Relaxed structures from a DFT study of the aqueous oxidation of the Ge-Ge bond of Ge(GeH3)2(OH)-GeH3 (a cluster model of germanium) by H2O2 with NH3; 3 further explicit waters, its parts already together

They can include metastable forms and fragments. Learned potentials proposed many of the starting structures.

The reactants' complex (4 Ge, 21 H, 1 N and 6 O atoms, singlet), relaxed in B3LYP-D4 in a continuum of water:
32
pbc="F F F"
O -1.145 0.051 0.376
Ge 0.188 1.344 0.373
Ge 2.276 0.222 0.978
Ge -0.565 2.874 2.121
Ge 0.168 2.374 -1.844
O -0.837 -1.588 -1.763
O -0.926 -2.993 -1.449
N 1.591 -1.373 -2.78
O 0.463 -3.247 0.84
O -3.641 1.171 0.543
O -0.891 -1.562 2.515
H -1.039 -0.571 -0.392
H 3.452 1.213 0.857
H 2.555 -0.984 0.058
H 2.206 -0.283 2.434
H 0.51 3.95 2.372
H -1.876 3.574 1.704
H -0.812 2.103 3.433
H 0.403 1.334 -2.956
H -1.196 3.053 -2.087
H 1.274 3.446 -1.926
H -3.456 2.063 0.876
H -0.417 -3.072 -0.592
H 2.114 -2.251 -2.735
H 2.127 -0.682 -2.249
H 1.598 -1.071 -3.756
H 1.334 -2.837 0.723
H 0.003 -2.679 1.51
H -2.748 0.755 0.464
H 0.11 -1.496 -2.178
H -1.065 -0.928 1.769
H -1.76 -1.912 2.762

The products' complex (4 Ge, 21 H, 1 N and 6 O atoms, singlet), relaxed in B3LYP-D4 in a continuum of water:
32
pbc="F F F"
O 0.072 -0.784 1.449
Ge -1.292 -0.018 0.548
Ge -2.641 -1.757 -0.528
Ge -2.263 1.648 2.046
Ge -1.249 1.736 -2.208
O -0.426 0.922 -0.787
O 3.694 -0.539 0.184
N 0.938 -3.072 0.306
O 2.163 0.82 2.131
O 1.759 -0.369 -1.841
O 1.334 2.755 0.283
H 0.397 -1.644 1.011
H -1.8 -2.455 -1.614
H -3.89 -1.129 -1.173
H -3.076 -2.788 0.53
H -1.135 2.524 2.621
H -3.01 0.949 3.196
H -3.249 2.53 1.259
H -2.409 2.573 -1.65
H -0.142 2.592 -2.834
H -1.741 0.621 -3.143
H 0.71 2.107 -0.125
H 3.238 -0.071 0.92
H 1.925 -3.243 0.514
H 0.855 -3.035 -0.713
H 0.422 -3.899 0.614
H 3.034 -0.516 -0.545
H 1.395 0.219 1.957
H 0.967 0.058 -1.431
H 1.442 -1.233 -2.144
H 1.963 1.595 1.56
H 2.014 2.903 -0.392

An intermediate (4 Ge, 21 H, 1 N and 6 O atoms, singlet), relaxed in B3LYP-D4 in a continuum of water:
32
pbc="F F F"
O 3.371 0.283 0.666
Ge 1.465 -0.005 0.689
Ge 0.866 0.888 2.876
Ge 1.568 -2.413 0.326
Ge 0.8 1.379 -1.216
O -1 -0.424 0.701
O -1.439 -1.545 1.524
N -1.95 -1.168 -1.654
O -2.864 1.391 0.893
O -3.693 1.108 -1.698
O 4.219 -0.085 -1.885
H 3.582 1.192 0.927
H -0.02 -0.106 3.664
H 2.112 1.186 3.741
H 0.065 2.198 2.716
H 1.317 -3.208 1.624
H 0.53 -2.858 -0.724
H 2.972 -2.797 -0.192
H -0.488 2.181 -0.933
H 0.548 0.52 -2.475
H 1.926 2.384 -1.548
H -1.506 -0.917 -0.696
H -1.086 -1.318 2.403
H -2.665 -0.44 -1.859
H -1.233 -1.166 -2.386
H -2.391 -2.091 -1.618
H -2.115 0.709 0.864
H -2.428 2.237 1.071
H -4.652 0.967 -1.697
H -3.455 1.283 -0.751
H 3.921 0.07 -0.949
H 3.722 0.564 -2.404
